Simulation summary

Crystal; Space group; Theory; N(E) within ~0.4 eV of EF [states/eV per atom]
WTi2IrO8 (tungsten titanium iridium oxide); Cmm2; optPBE-vdW; 0.248